Compound & Space group & System & Functional & Work of adhesion to Cu(111) by r2SCAN [J/m²] \\
\hline
Ta5WC3 & P3m1, No. 156 & partner: Cu(111) & r²SCAN & 3.87 \\
Ta3WC3 & R3m, No. 160 & partner: Cu(111), face: (0 0 1) & r²SCAN & 3.95 \\